According to DFT (r2SCAN), the 16 O atoms (those within 4 Å of the defect) at an O vacancy holding one H (charge -1; as H on metal; the missing O was bonded to 3 Ga; nearest metals Ga at 1.7 Å, Ga at 1.9 Å, Ga at 2.1 Å, Ga at 3.1 Å and Ga at 3.3 Å) in amorphous Ga2O3 (remark: not checked against measurements; a learned potential made the glass; metals trap two of the electrons; includes a lasting rearrangement of the glass; without the cell's charged background, about 0.2 eV higher per unit of positive charge) has a mean initial-state ΔEB(O 1s) relative to the same atoms with no defect of 0.03 eV. At the DFT (r2SCAN) level, the 13 O atoms (those within 4 Å of the defect) at an O vacancy (charge +2; the missing O was bonded to 4 In; nearest metals In at 2.1 Å, In at 2.2 Å, In at 2.5 Å, In at 2.7 Å and In at 3.0 Å) in a-In–Ga–Zn–O with cation ratio In:Ga:Zn = 10:1:1 (remark: not checked against measurements; a learned potential made the glass; includes a lasting rearrangement of the glass; without the cell's charged background, about 0.2 eV higher per unit of positive charge) shows a mean initial-state ΔEB(O 1s) relative to the same atoms with no defect of 0.02 eV. At the DFT (r2SCAN) level, the 15 O atoms (those within 4 Å of the defect) at an O vacancy holding one H (charge -1; as H on metal; the missing O was bonded to 3 In and 1 Zn; nearest metals In at 2.1 Å, In at 2.1 Å, In at 2.4 Å, Zn at 2.4 Å and Zn at 3.0 Å) in a-InGaZnO4 (remark: not checked against measurements; a learned potential made the glass; it may ionize in a larger cell; metals trap two of the electrons, and in HSE06 such forms are almost never as stable as charge +1; without the cell's charged background, about 0.2 eV higher per unit of positive charge) shows a mean initial-state ΔEB(O 1s) relative to the same atoms with no defect of -0.09 eV. At the DFT (r2SCAN) level, the 13 non-hydroxyl O atoms (those within 4 Å of the defect) at interstitial H (charge -1; as a hydroxyl; nearest metals In at 2.6 Å, In at 2.8 Å, In at 2.8 Å, In at 2.8 Å and In at 2.8 Å) in amorphous ternary oxide containing indium and zinc in a mole ratio of 5 to 1 (remark: not checked against measurements; a learned potential made the glass; it may ionize in a larger cell; metals trap two of the electrons, and in HSE06 such forms are almost never as stable as charge +1; includes a lasting rearrangement of the glass; without the cell's charged background, about 0.2 eV higher per unit of positive charge) shows a mean initial-state ΔEB(O 1s) relative to the same atoms with no defect of -0.16 eV.